formula & symmetry & case & functional & average nearest-neighbor distance [Å] & vertical distance between the film's topmost and bottommost nuclei [Å] & shortest interatomic distance d$_{min}$ [Å] \\
\hline
Al$_3$As$_2$Sb & P3m1 & (11$\bar{2}$0) surface plane, 6.2 Å thick film & DFT (PBEsol) & 2.486 & 4.970 & 2.431 \\
yttrium oxyselenide & P$\bar{3}$m1 & (11$\bar{2}$0) surface plane, 7.7 Å thick film & DFT (PBE) & 2.329 & 6.241 & 2.164 \\